Calculated properties

| Crystal | Symmetry | Case | Theory | Result | experiment |
|---|---|---|---|---|---|
| ScUO4 | P2/c | - | DFT (r2SCAN) | crystal density 7.47 g/cm^3; ΔE vs. competing phases -9 meV/atom; crystal binding energy relative to isolated atoms 7.15 eV/atom | - |
| Li3SrTaO5 | #2 | - | DFT (r2SCAN) | cell volume per atom 12.7 Å³ per atom | - |
| BaPbO2 | #9 | - | an optimally tuned hybrid (PBE-based) | tuned fraction of short-range exact exchange 20.6 %; second central moment of the Wannier function used in the tuning procedure 3.08 Å² | - |
| Li2TaNbO4 | #187 | - | DFT (r2SCAN) | elastic shear modulus 90 GPa; elastic modulus 229 GPa | - |
| Mg4Co2GeO8 | #139 | - | hybrid DFT (HSE06) | heat of formation -2.26 eV/atom | - |
| V5Al2C3 | #166 | - | DFT (r2SCAN) | cell volume per atom 11.2 Å³ per atom | - |
| Lu12Ni2Sn2Si | #139 | spin polarization neglected | DFT (r2SCAN) | heat of formation -0.42 eV/atom | - |
| FeCr3S6 | #2 | element: Fe | r2SCAN+U+V (U and V by linear response) | maximum local magnetic moment (r2SCAN+U+V) 3.78 μB | - |
| spinel CuCo2Se4 | Fd-3m | - | r2SCAN+rVV10 | crystal density 6.79 g/cm^3; ΔE vs. competing phases -42 meV/atom; crystal binding energy relative to isolated atoms 3.93 eV/atom; total density of states (TDOS) at EF 0.47 per eV per atom | - |
| U3Si | #59 | - | DFT (PBE) | crystal density 16.15 g/cm^3; ΔE vs. competing phases 81 meV/atom; crystal binding energy relative to isolated atoms 6.02 eV/atom; total density of states (TDOS) at EF 2.50 per eV per atom | U3Si (body-centered tetragonal, I4/mcm): density 15.58 g/cm³ (X-ray diffraction) |
| CaPtZn4Si2 | P4/mmm | - | DFT (r2SCAN) | calculated VBM–CBM gap 0.00 eV | - |
| BaCd(CO3)2 | #167 | - | hybrid DFT (HSE06) | calculated lowest direct bandgap 5.60 eV; crystal density 4.39 g/cm^3; ΔE vs. competing phases 21 meV/atom | - |